CsPdPb [P21/m] by PBEsol → density 7.19 g/cm³, states at Fermi level 0.28 per eV per atom